First-principles data

Calculations on $\mathrm{As_{Al}}$[0] (next to 1 As and 3 P) in Al$_{2}$PAs (C2, #5) (relative to the pure elements, supercell of 36 atoms) with hybrid DFT (HSE06) (remark: doubtful: it includes the strain energy of another functional's geometry) yield an E$_{form}$ of 3.06 eV.
Calculations on $\mathrm{H_{i}}$[0] in SrSi$_{2}$ (strontium disilicide) (R$\bar{3}$m, #166) (in the silicon-rich limit, using a cell of 24 atoms) with rev-vdW-DF2 (remark: doubtful: it includes the strain energy of another functional's geometry) yield an E$_{form}$ of 0.23 eV.
Calculations on $\mathrm{V_{Ba}}$[0] (3-fold site) in Ba$_{2}$SrAg (R3m, #160) (relative to the pure elements, supercell of 28 atoms) with MACE-MPA-0 (machine-learned potential) yield an E$_{form}$ of 0.92 eV.
With DFT (PBEsol), we obtain for $\mathrm{V_{Nb}}$[0] in NbCuSe$_{2}$ (P6$_{3}$mc, #186) (relative to the pure elements, supercell of 32 atoms) an E$_{form}$ of 3.32 eV.
With r2SCAN+rVV10, we obtain for $\mathrm{N_{i}}$[0] in Mn$_{2}$AuC (P6$_{3}$/mmc, #194) (relative to the pure elements, supercell of 32 atoms) (remark: doubtful: it includes the strain energy of another functional's geometry) an E$_{form}$ of 2.10 eV.
With TPSS, we obtain for $\mathrm{V_{Pt}}$[0] in YPtSi (Pnma, #62) (relative to the pure elements, supercell of 24 atoms) (remark: doubtful: it includes the strain energy of another functional's geometry) an E$_{form}$ of 3.04 eV.
With SevenNet-l3i5 (machine-learned potential), we obtain for $\mathrm{Y_{i}}$[0] in YPd$_{4}$P$_{2}$ (P4$_{2}$/mnm, #136) (relative to the pure elements, supercell of 28 atoms) (remark: doubtful: the cell, or its vacuum, may be too small for this result) an E$_{form}$ of 2.86 eV.
With DFT (r2SCAN), we obtain for a neutral P vacancy (next to 2 Nb and 4 Ta) in TaNbMoP3 (Amm2) (30-atom cell, from the pure elements) an E$_{form}$ of 4.33 eV.
Calculations on $\mathrm{P_{i}}$[0] in TaNb$_{5}$AsP$_{5}$ (P1, #1) (relative to the pure elements, supercell of 48 atoms) with hybrid DFT (HSE06) (remark: doubtful) yield an E$_{form}$ of 3.52 eV.
With DFT (r2SCAN), we obtain for $\mathrm{V_{O}}$[0] (next to 1 Al and 1 Zr) in Sr$_{3}$ZrAl$_{2}$O$_{9}$ (P$\bar{3}$m1, #164) (relative to the pure elements, supercell of 45 atoms) an E$_{form}$ of -0.01 eV.
With r2SCAN+rVV10, we obtain for $\mathrm{V_{Sc}}$[0] (site 1 of 2) in Sc$_{6}$O$_{5}$ (C2/m, #12) (in the oxygen-rich limit, using a cell of 33 atoms) an E$_{form}$ of -4.63 eV.
Calculations on $\mathrm{V_{Yb}}$[0] in YbMgSn (P31m, #157) (relative to the pure elements, supercell of 27 atoms) with DFT (PBEsol) yield an E$_{form}$ of 2.22 eV.